## molybdenum mononitride (Pnma, #62), bound F–vacancy pair, with the vacancy on the N site,
RPBE on rescaled r2SCAN geometries results
remark: not checked against measurements
log₁₀(N_vac/N_host) for a trapped F fraction of 0.5 at T = 100 °C: -45.7
log₁₀(N_vac/N_host) for a trapped F fraction of 0.5 at T = 400 °C: -25.7
log₁₀(N_vac/N_host) for a trapped F fraction of 0.5 at T = 800 °C: -16.5